Simulation summary

| Crystal | Space group | Method | Volume [A^3/atom] |
|---|---|---|---|
| B$_2$Br$_{15}$Y$_{10}$ | P-1 | r2SCAN+rVV10 | 27.9 |
| K3Mg2SbO6 | C2/m | DFT-r2SCAN | 13.0 |
| CoGa$_2$Ni | Fm-3m | DFT-r2SCAN | 11.9 |
| Au$_4$GaIn$_2$ | Cmcm | DFT-r2SCAN | 22.2 |
| Cu$_6$InMg | Amm2 | DFT-r2SCAN | 13.4 |
| IrLa$_8$Ni$_2$ | C2/m | DFT-r2SCAN | 32.0 |
| Ag$_2$Ga$_8$Zn$_3$ | Cmmm | DFT-r2SCAN | 18.1 |
| TlIn2UBr8 | P2/m | r2SCAN+rVV10 | 36.3 |
| Nb$_4$Rh | Fmmm | DFT-r2SCAN | 17.1 |
| CdLa$_2$O$_2$S$_2$ | P4$_2$/nmc | DFT-r2SCAN | 20.8 |
| Au$_7$Ge$_2$Sn$_2$ | C2/m | DFT-r2SCAN | 20.6 |
| F$_8$Li$_2$PuU | I-4 | r2SCAN+U | 13.4 |
| Pd$_8$Sc$_2$Te | P4/mmm | DFT-r2SCAN | 16.7 |
| CMgTi$_3$ | Pm-3m | DFT-r2SCAN | 15.3 |
| B$_{12}$KY | Fm-3m | DFT-r2SCAN | 10.2 |
| AgB$_2$F$_8$Tl | R-3 | DFT-r2SCAN | 14.4 |
| Ag$_5$O$_{32}$V$_{12}$ | Cm | r2SCAN+U | 12.6 |
| InSr$_4$Zn$_3$ | I4/mmm | DFT-r2SCAN | 30.5 |
| Cs$_3$NpPb$_2$Te$_6$ | C2/m | r2SCAN+rVV10 | 41.1 |
| Br$_6$ClSTi$_3$ | P3m1 | r2SCAN+U+rVV10 | 26.0 |
| NdS$_6$Sm$_3$ | P2$_1$/m | r2SCAN+rVV10 | 24.7 |
| NbRu$_2$Sb$_2$V | Pm | DFT-r2SCAN | 18.8 |
| Sr2MgGa4Sn3 | P-4m2 | DFT-r2SCAN | 25.7 |
| TlCeP2S7 | P21/c | r2SCAN+rVV10 | 24.4 |